First-principles data

Q: What does r²SCAN+rVV10 give for a free-standing (101) slab of tetragonal (P42/nmc) HfO₂ with 6 cation layers (indexed with a = 3.6 Å, b = 3.6 Å, c = 5.2 Å, no adsorbates, Mg-doped in the second cation layer, 1 Mg on Hf sites and 1 O vacancy per 45 Å² cell) (remark: this method missed its lab check; the doped film is only metastable; includes the doped film's leaving its phase with the dopants in the middle)?
A: The segregation energy from the film's middle (negative if favorable) is 0.482 eV per Mg.